Compound; System; Theory; Remark; Fermi level above the valence band edge [eV]; Optical effective mass of the electrons [m_e]; Unscreened plasma energy [eV]
Sn_B-doped cubic BN (F-43m) at 3.12% B-site occupancy (2.7×10^21 cm^-3); periodic array of neutral dopants, at the undoped r2SCAN lattice, no spin-orbit coupling; LAK on r2SCAN geometries; the same calculation in HSE06 missed its lab check; 5.942; 0.495; 2.72